DFT results

crystal & symmetry & method & reflectance dip wavelength [nm] & reflectance at the dip minimum [%] \\
\hline
CaNiPtSi2 & I-4m2 & r²SCAN & 460 & 36 \\